{"formula": "the reaction Al(CH3)2I* → Al(CH3)2* + I* on Mo(111)", "xc": "r2SCAN+rVV10//rev-vdW-DF2", "remark": "the same calculation in rev-vdW-DF2 missed its lab check", "forward activation barrier from the adsorbed reactant [eV]": 0.10, "transition-state energy relative to the gas-phase reactant [eV]": -3.92}
{"formula": "reaction Al(CH3)* → Al* + CH3* on Al-terminated θ-CuAl2(001)", "xc": "RPBE//rev-vdW-DF2", "forward activation barrier from the adsorbed reactant [eV]": 0.45}
{"formula": "the reaction MoOCl4* → MoCl4* + O* on Si-terminated tetragonal MoSi2(112) precovered with 12.1 O per nm²", "case": "1.24 nm² cell", "xc": "optB88-vdW//rev-vdW-DF2", "remark": "the same calculation in rev-vdW-DF2 missed its lab check on clean surfaces' barriers; the surface itself rearranges; an adsorbed state may be short-lived; it may split as it lands; the layer has a lower arrangement that the search missed; the barrier may be too high, as the path starts above the reactants' lowest state; may include a further rebuilding of the surface", "forward activation barrier from the adsorbed reactant [eV]": 2.72}
{"formula": "reaction H2* → 2 H* on Si-terminated C49-TiSi2(021) (axes a < c < b)", "xc": "rev-vdW-DF2", "remark": "this method missed its lab check; DFT didn't follow the whole path", "forward activation barrier from the adsorbed reactant [eV]": 0.18, "transition-state energy relative to the gas-phase reactant [eV]": 0.13}
{"formula": "the reaction RuO4* → RuO3* + O* on Ru(10-15) precovered with 8.9 O per nm²", "case": "1.35 nm² cell", "xc": "optB88-vdW//rev-vdW-DF2", "remark": "the same calculation in rev-vdW-DF2 missed its lab check on clean surfaces' barriers; the layer rearranges into a higher form than its reference, and a lower one may exist; the barrier may be too high, as the path starts above the reactants' lowest state; the search may have missed a lower arrangement of the layer; the saddle is mainly another motion than the bond's breaking", "forward activation barrier from the adsorbed reactant [eV]": 0.68}
{"formula": "reaction AlH2(iPr-amd)* → AlH2* + iPr-amd* on Al/Co-terminated CoAl(110)", "case": "iPr-amd: N,N'-diisopropylacetamidinate", "xc": "r2SCAN+rVV10//rev-vdW-DF2", "remark": "the same calculation in rev-vdW-DF2 missed its lab check; only an estimate, as no saddle converged; the slab's lower magnetic state isn't used; further bonds break past the saddle", "forward activation barrier from the adsorbed reactant [eV]": 3.73, "transition-state energy relative to the gas-phase reactant [eV]": -0.73}
{"formula": "Ir(acac)3* → Ir(acac)2* + acac* on Ir(111)", "case": "acac: acetylacetonate", "xc": "RPBE//rev-vdW-DF2", "remark": "the barrier may be far too high, as the path may not begin at the reactant's lowest pose; DFT didn't follow the whole path; the reactant is unbound in this method, so this means little", "forward activation barrier from the adsorbed reactant [eV]": 1.28}
{"formula": "Mo(HF)NF₄* → MoNF₄* + HF* on the Mo/N-terminated β-Mo₂N(001) surface", "xc": "RPBE//rev-vdW-DF2", "forward activation barrier from the adsorbed reactant [eV]": 0.03}
{"formula": "H atom transfer from adsorbed CH₃CHCH to the Si-terminated CoSi₂(111) surface, leaving CH₃CCH*", "xc": "r2SCAN+rVV10//rev-vdW-DF2", "remark": "the same calculation in rev-vdW-DF2 missed its lab check", "forward activation barrier from the adsorbed reactant [eV]": 0.94}
{"formula": "Al(N(CH₃)₂)I* decomposition to AlI* and N(CH₃)₂* on the Al termination of Al₃Ta(110)", "xc": "rev-vdW-DF2", "remark": "this method missed its lab check", "forward activation barrier from the adsorbed reactant [eV]": 1.13}
{"formula": "dissociation of adsorbed CH₃CO into adsorbed CH₂CO and H on Rh(111)", "xc": "r2SCAN+rVV10//rev-vdW-DF2", "remark": "the same calculation in rev-vdW-DF2 missed its lab check; the slab's lower magnetic state isn't used", "forward activation barrier from the adsorbed reactant [eV]": 0.68}
{"formula": "the reaction SiH2CH3* → CH3* + SiH2* on Ni-terminated δ-Ni2Si(100) (axes b < a < c)", "xc": "rev-vdW-DF2", "remark": "this method missed its lab check", "forward activation barrier from the adsorbed reactant [eV]": 1.04}
{"formula": "O atom transfer from adsorbed CH₃C(CH₃)O to the Al-terminated Al₃Ti(110) surface, leaving CH₃CCH₃*", "xc": "rev-vdW-DF2", "remark": "this method missed its lab check", "forward activation barrier from the adsorbed reactant [eV]": 0.25, "transition-state energy relative to the gas-phase reactant [eV]": -0.95}
{"formula": "reaction Ru(chd)(CO)* → Ru(chd)* + CO* on Al-terminated RuAl(100)", "case": "chd: 1,3-cyclohexadiene", "xc": "RPBE//rev-vdW-DF2", "remark": "the saddle has no imaginary mode on a rigid slab", "forward activation barrier from the adsorbed reactant [eV]": 1.73}
{"formula": "Al(CH₃)₃Cl(ads) → Al(CH₃)₂Cl(ads) + CH₃(ads) on Cu(111)", "xc": "RPBE//rev-vdW-DF2", "forward activation barrier from the adsorbed reactant [eV]": 0.21}